formula, system, theory, remark, nuclear quadrupole coupling constant C_Q of ¹⁷O [MHz]
low-density amorphous InGaZnO₄ (5.53 g/cm³), "O atom (bonded to 2 Ga and 1 Zn at 1.86 to 2.20 Å), sample 4, generated by quenching, no defect introduced", r²SCAN with semicore states, such values missed their lab check; a learned potential made the glass, 6.45